Computed values

- inverse spinel nickel indium sulfide (Imma, #74): r²SCAN elastic constant (C44) 48.8 GPa, elastic constant (C55) 47.1 GPa, elastic constant (C66) 18.5 GPa
- CaBi2TiO6 (R3): r²SCAN formation energy -2.3 eV/atom
- C12H4O2S5 (P-1, #2): r²SCAN+rVV10 electrons per atom (filled shells, S 3p) 3.3, band centre from the valence band top (filled shells, S 3p) -5.00 eV
- Gd(CN2)Cl (P21/m, #11): r²SCAN electrons per atom (filled shells, N 2p) 3.9, band centre from the valence band top (filled shells, N 2p) -3.14 eV, electrons per atom (filled shells, Cl 3p) 5.4, band centre from the valence band top (filled shells, Cl 3p) -2.47 eV
- MnW2Se2S4 (Pc): r²SCAN+rVV10 shear modulus 33.3 GPa, Young's modulus 82.0 GPa, Poisson ratio 0.23, density 6.96 g/cm³, hydrostatic bulk modulus 36.9 GPa, universal anisotropy index 5.7
- BaAuScTe3 (C2/m, #12): r²SCAN+rVV10 formation energy -1.2 eV/atom
- Cu7Ag (Cmmm, #65): r²SCAN electrons per atom (filled shells, Cu 3d) 9.8, band centre from the Fermi level (filled shells, Cu 3d) -2.91 eV, electrons per atom (filled shells, Ag 4d) 9.8, band centre from the Fermi level (filled shells, Ag 4d) -5.41 eV
- TcBe8Al3 (P3m1): r²SCAN colour CIELAB (L*) 79, colour CIELAB (a*) -3, colour CIELAB (b*) -2, colour CIELAB (C*) 4